crystal  space group  system  functional  remark  result
O12Ru3Sr(01-12) surface  R3c  O-terminated, with RuO beneath  r2SCAN meta-GGA  -  work function Φ 6.0 eV
lithium orthoantimonate  P2/c  oxygen vacancy defect (v(O)), Wyckoff position 4g (0.26, 0.14, 0.02)  r2SCAN with HSE06 band edges  further charges may be stable  no. of unpaired e⁻ (charge +2) 0.00; no. of unpaired e⁻ (charge +1) 1; no. of unpaired e⁻ (charge 0) 0.00
Ba3O9Sn2Zr(10-10) surface  P-3m1  terminated by half a plane of O, with BaSnO, 2 O and BaZrO beneath, from the bulk band edges  HSE06 hybrid DFT  -  valence band maximum below the vacuum level 7.2 eV
scandium oxychloride  Pmmn  chlorine antisite on the oxygen site (Cl(O)), growth conditions most conducive to defect formation  r2SCAN+rVV10 with HSE06 band edges  further charges may be stable  formation energy (E_F = E_g/2) 0.22 eV
As3BiGa4(0 1 1) surface  Amm2  Ga-terminated, with Ga and 2 As beneath and, on the other side, BiAs-terminated, with 2 Ga beneath  r2SCAN+rVV10  -  average surface energy of the two slab faces 0.91 J/m^2; directionally averaged mean tensile surface stress f 1.5 N/m
BiBrO2Sr  Cmcm  oxygen antisite on the bromine site (O(Br))  r2SCAN with HSE06 band edges  -  transition level ε(0/−1) measured from the VBM 1.88 eV; transition level ε(0/−1) measured down from the CBM 2.37 eV
Cu2LiP2Yb(0001) surface  P-3m1  terminated by half a plane of Li, with Cu beneath  r2SCAN meta-GGA  -  isotropic part of the surface stress tensor (positive for tension) 0.9 N/m
C16H20CoN14S2(1 1 1) surface  P-1  terminated by S (out of HNS), with CH, HN (out of HNS) and CH2 beneath, from the bulk band edges  HSE06 hybrid DFT  -  valence band maximum below the vacuum level 6.5 eV
4H-silicon carbide  P63mc  boron–magnesium defect pair (B(Si)–Mg(Si))  r2SCAN meta-GGA  B_Si–Mg_Si can rearrange into a lower defect  transition level ε(+1/0) measured from the VBM -0.05 eV; transition level ε(0/−1) measured from the VBM 0.37 eV; transition level ε(−1/−2) measured from the VBM 0.77 eV; transition level ε(−2/−3) measured from the VBM 1.75 eV
ordered ZnSe0.5S0.5  P-4m2  nitrogen substituting for selenium (N(Se)), growth conditions most conducive to defect formation  r2SCAN with HSE06 band edges  -  formation energy (E_F = E_g/2) 1.55 eV
β-PtO2  Pnnm  Ni on Pt's site, in equilibrium with the phases into which the crystal would decompose  r2SCAN with HSE06 band edges  further charges may be stable  defect formation energy at the valence band maximum (q = 0) 1.02 eV; defect formation energy at the valence band maximum (q = -1) 2.03 eV; defect formation energy at the valence band maximum (q = -2) 3.46 eV
Ba3O9Y4(10-11) surface  R32  O-terminated, with O and Ba beneath, from the bulk band edges  r2SCAN meta-GGA  -  valence band maximum below the vacuum level 4.8 eV